amorphous oxide of In and Ga in the atomic ratio 1:5, O atom (neighbours Ga at 1.83 Å (which has 4 O), Ga at 1.84 Å (5 O), Ga at 2.02 Å (5 O)), defect-free, melt-quenched sample 4, broadened by 1 eV, energy scale aligned to the experimental peak of ZnO | r²SCAN with half a core hole (remark: such values missed their lab check; a learned potential made the glass) | onset of the O K-edge absorption (where the cross-section reaches 0.25 Mb): 532.40 eV | centroid of the O K-edge absorption (over 528 to 548 eV): 539.50 eV | peak energy of the O K-edge absorption (1st of 3 peaks): 534.0 eV | peak energy of the O K-edge absorption (2nd of 3 peaks): 540.3 eV | peak energy of the O K-edge absorption (3rd of 3 peaks): 544.5 eV
amorphous phase of In-Ga-Zn-O with 3:2:1 cation stoichiometry, O atom (neighbours Ga at 1.87 Å (which has 4 O), In at 2.18 Å (6 O), In at 2.28 Å (6 O), In at 2.31 Å (6 O)), defect-free, melt-quenched sample 5, broadened by 1 eV, energy scale aligned to the experimental peak of ZnO | r²SCAN with half a core hole (remark: such values missed their lab check; a learned potential made the glass) | onset of the O K-edge absorption (where the cross-section reaches 0.25 Mb): 532.16 eV | centroid of the O K-edge absorption (over 528 to 548 eV): 538.71 eV | peak energy of the O K-edge absorption (1st of 2 peaks): 534.4 eV | peak energy of the O K-edge absorption (2nd of 2 peaks): 538.2 eV
amorphous phase of In-Ga-Zn-O with 1:4:1 cation stoichiometry, O atom (of a hydroxyl; neighbours Ga at 1.93 Å (which has 4 O), In at 2.21 Å (5 O); H at 0.974 Å; 0.97 Å from the defect) at interstitial H (charge +1; as a hydroxyl; nearest metals Ga at 2.4 Å, Ga at 2.6 Å, In at 2.6 Å, Zn at 2.8 Å and In at 3.3 Å), broadening of 1 eV, energy axis shifted so the ZnO peak matches experiment | LAK with a full core hole on r²SCAN geometries (remark: such values missed their lab check; a learned potential made the glass; includes a lasting rearrangement of the glass) | onset of the O K-edge absorption (where the cross-section reaches 0.25 Mb): 533.66 eV | centroid of the O K-edge absorption (over 528 to 548 eV): 539.26 eV | peak energy of the O K-edge absorption (the only peak): 535.7 eV
InGaZnO4 (amorphous, quench rate = 270 K/ps), O atom (of a hydroxyl; neighbours Ga at 1.85 Å (which has 4 O), Zn at 2.00 Å (4 O); H at 0.974 Å; 0.97 Å from the defect) at interstitial H (charge +1; as a hydroxyl; nearest metals Ga at 2.4 Å, Zn at 2.5 Å, Ga at 3.2 Å, Ga at 3.3 Å and In at 3.4 Å), broadening of 1 eV, energy axis shifted so the ZnO peak matches experiment | LAK with a full core hole on r²SCAN geometries (remark: such values missed their lab check; a learned potential made the glass) | onset of the O K-edge absorption (where the cross-section reaches 0.25 Mb): 534.00 eV | centroid of the O K-edge absorption (over 528 to 548 eV): 539.45 eV | peak energy of the O K-edge absorption (1st of 2 peaks): 536.5 eV | peak energy of the O K-edge absorption (2nd of 2 peaks): 543.2 eV
amorphous oxide of Ga and Zn in the atomic ratio 5:1, O atom (neighbours Ga at 1.85 Å (which has 5 O), Ga at 1.86 Å (5 O), Zn at 1.99 Å (4 O)), defect-free, melt-quenched sample 1, broadened by 1 eV, energy scale aligned to the experimental peak of ZnO | r²SCAN with a full core hole (remark: such values missed their lab check; a learned potential made the glass) | onset of the O K-edge absorption (where the cross-section reaches 0.25 Mb): 532.47 eV | centroid of the O K-edge absorption (over 528 to 548 eV): 538.98 eV | peak energy of the O K-edge absorption (1st of 3 peaks): 534.9 eV | peak energy of the O K-edge absorption (2nd of 3 peaks): 539.2 eV | peak energy of the O K-edge absorption (3rd of 3 peaks): 543.7 eV
amorphous phase of In-Ga-Zn-O with 2:1:3 cation stoichiometry, O atom (of a hydroxyl; neighbours Zn at 1.93 Å (which has 5 O), In at 2.10 Å (6 O); H at 0.973 Å; 0.97 Å from the defect) at interstitial H (charge +1; as a hydroxyl; nearest metals Zn at 2.6 Å, Ga at 2.8 Å, In at 2.8 Å, In at 2.8 Å and Ga at 2.9 Å), broadening of 1 eV, energy axis shifted so the ZnO peak matches experiment | r²SCAN with a full core hole (remark: such values missed their lab check; a learned potential made the glass; includes a lasting rearrangement of the glass) | onset of the O K-edge absorption (where the cross-section reaches 0.25 Mb): 533.44 eV | centroid of the O K-edge absorption (over 528 to 548 eV): 539.54 eV | peak energy of the O K-edge absorption (1st of 2 peaks): 534.5 eV | peak energy of the O K-edge absorption (2nd of 2 peaks): 538.3 eV
amorphous phase of In-Ga-Zn-O with 1:3:6 cation stoichiometry, O atom (neighbours Ga at 1.79 Å (which has 4 O), Zn at 1.91 Å (4 O), Zn at 1.94 Å (4 O)), defect-free, melt-quenched sample 6, broadened by 1 eV, energy scale aligned to the experimental peak of ZnO | r²SCAN with half a core hole (remark: such values missed their lab check; a learned potential made the glass) | onset of the O K-edge absorption (where the cross-section reaches 0.25 Mb): 532.06 eV | centroid of the O K-edge absorption (over 528 to 548 eV): 539.05 eV | peak energy of the O K-edge absorption (the only peak): 536.7 eV
amorphous oxide of In and Ga in the atomic ratio 1:2, O atom (neighbours Ga at 1.87 Å (which has 4 O), Ga at 1.91 Å (4 O), Ga at 1.93 Å (4 O)), defect-free, melt-quenched sample 2, broadened by 1 eV, energy scale aligned to the experimental peak of ZnO | r²SCAN with a full core hole (remark: such values missed their lab check; a learned potential made the glass) | onset of the O K-edge absorption (where the cross-section reaches 0.25 Mb): 533.06 eV | centroid of the O K-edge absorption (over 528 to 548 eV): 538.67 eV | peak energy of the O K-edge absorption (1st of 2 peaks): 534.9 eV | peak energy of the O K-edge absorption (2nd of 2 peaks): 538.4 eV
amorphous Ga-Zn oxide (Ga:Zn = 1:1), O atom (neighbours Ga at 1.84 Å (which has 4 O), Ga at 1.87 Å (4 O), Zn at 1.95 Å (4 O)), defect-free, quenched sample 2, 1 eV broadening, energy scale calibrated to ZnO's measured peak | r²SCAN with a full core hole (remark: such values missed their lab check; a learned potential made the glass) | onset of the O K-edge absorption (where the cross-section reaches 0.25 Mb): 532.99 eV | centroid of the O K-edge absorption (over 528 to 548 eV): 538.62 eV | peak energy of the O K-edge absorption (the only peak): 534.6 eV
amorphous In-Ga-Zn oxide (In:Ga:Zn = 1:1:4), O atom (neighbours Ga at 1.86 Å (which has 4 O), Zn at 1.92 Å (4 O), In at 2.09 Å (6 O)), defect-free, quenched sample 5, 1 eV broadening, energy scale calibrated to ZnO's measured peak | LAK with a full core hole on r²SCAN geometries (remark: such values missed their lab check; a learned potential made the glass) | onset of the O K-edge absorption (where the cross-section reaches 0.25 Mb): 532.16 eV | centroid of the O K-edge absorption (over 528 to 548 eV): 538.37 eV | peak energy of the O K-edge absorption (1st of 2 peaks): 534.3 eV | peak energy of the O K-edge absorption (2nd of 2 peaks): 537.1 eV
amorphous In-Ga-Zn oxide (In:Ga:Zn = 3:1:1), O atom (neighbours Ga at 1.87 Å (which has 4 O), In at 2.18 Å (5 O), In at 2.26 Å (3 O), In at 2.34 Å (6 O); 2.45 Å from the defect) at an O vacancy (charge 0; the missing O was bonded to 2 In and 1 Ga; nearest metals In at 1.4 Å, Ga at 1.8 Å, In at 2.9 Å, In at 3.3 Å and Zn at 3.5 Å), 1 eV broadening, energy scale calibrated to ZnO's measured peak | LAK with a full core hole on r²SCAN geometries (remark: such values missed their lab check; a learned potential made the glass; includes a lasting rearrangement of the glass) | onset of the O K-edge absorption (where the cross-section reaches 0.25 Mb): 531.50 eV | centroid of the O K-edge absorption (over 528 to 548 eV): 538.60 eV | peak energy of the O K-edge absorption (1st of 5 peaks): 533.6 eV | peak energy of the O K-edge absorption (2nd of 5 peaks): 536.9 eV | peak energy of the O K-edge absorption (3rd of 5 peaks): 539.0 eV | peak energy of the O K-edge absorption (4th of 5 peaks): 542.7 eV
amorphous oxide of In and Ga in the atomic ratio 2:1, O atom (neighbours Ga at 1.83 Å (which has 4 O), In at 2.12 Å (6 O), In at 2.18 Å (6 O)), defect-free, melt-quenched sample 1, broadened by 1 eV, energy scale aligned to the experimental peak of ZnO | LAK with a full core hole on r²SCAN geometries (remark: such values missed their lab check; a learned potential made the glass) | onset of the O K-edge absorption (where the cross-section reaches 0.25 Mb): 531.86 eV | centroid of the O K-edge absorption (over 528 to 548 eV): 538.28 eV | peak energy of the O K-edge absorption (1st of 2 peaks): 533.2 eV | peak energy of the O K-edge absorption (2nd of 2 peaks): 536.6 eV